Computed values

interstitial-type O defect near the boundary of non-crystalline Al₂O₃ on non-crystalline SiO₂, amorphous Al₂O₃ layer, 2.0 Å away from interface 1, bonded to 3 aluminum atom(s) when the charge is +2 and 4 when it is -2 by HSE06 hybrid DFT (remark: one site in one model; shallow levels aren't counted; includes a wider rearrangement of the stack; the defect moves or rebonds away from this site) → lowest-formation-energy charge state with the Fermi level at the valence band edge of amorphous Al₂O₃ 1 e, stable charge q with the Fermi energy at the amorphous Al₂O₃ conduction-band edge -2 e